{"compound": "non-crystalline Sc2O3", "system": "one Ar atom, at one cell's lowest site, centred 2.06 Å from the nearest atom of the undisturbed glass, closest contact Ar to O 2.53 Å, at rest", "method": "r2SCAN+rVV10", "remark": "a learned potential made the glass; bonds of the glass change", "Bader charge of Ar [e]": -0.04, "largest displacement of an atom of the glass [Å]": 1.42, "strain energy of the glass [eV]": 1.22, "strain energy that stays once the gas is removed [eV]": 0.45}